Simulation summary

optB88-vdW//r²SCAN+rVV10 run on amorphous Si3N4 with 4.3 NH2 and 4.3 NH per 100 Å² of surface, H2O adsorbed on a full inhibitor layer of trichloro(propyl)silane (bound by Si(nPr)Cl3 + H* → SiC3H7Cl2* + HCl; 2.6 per nm²), surface cell area 1.16 nm² (remark: r2SCAN+rVV10 missed its lab check on layers' densities and losses; one patch of a glass that a learned potential made; the slab has a lower form) finished: non-dissociative adsorption energy (negative if bound) = -0.36 eV
rev-vdW-DF2//r²SCAN+rVV10 run on a-SiO2 with a surface OH coverage of 4.1 per nm², tris(acetylacetonato)ruthenium adsorbed on a full inhibitor layer of acetic acid (bound by AcOH + OH* → C2H3O2* + H2O; 3.4 per nm²), surface cell area 1.45 nm² (remark: not checked against measurements; crowded by its periodic images; one patch of a glass that a learned potential made; the slab has a lower form) finished: non-dissociative adsorption energy (negative if bound) = -1.08 eV
ωB97M-V//r²SCAN+rVV10 run on a-Al2O3 with a surface OH coverage of 7.2 per nm², bis(ethylcyclopentadienyl)ruthenium adsorbed on a full inhibitor layer of acetic acid (bound by AcOH + OH* → C2H3O2* + H2O; 5.4 per nm²), less one molecule per cell,, surface cell area 1.11 nm² (remark: not checked against measurements; includes a rearrangement of the surface; one patch of a glass that a learned potential made; the reference layer relaxed to a lower form; the slab has a lower form) finished: non-dissociative adsorption energy (negative if bound) = -0.97 eV
RPBE//r²SCAN+rVV10 run on Ru(0001), with a full layer of H in fcc hollows, MoCl5 adsorbed, 1.01 nm² cell (remark: not checked against measurements; crowded by its periodic images; the adsorbed molecule is an ion) finished: non-dissociative adsorption energy (negative if bound) = 0.26 eV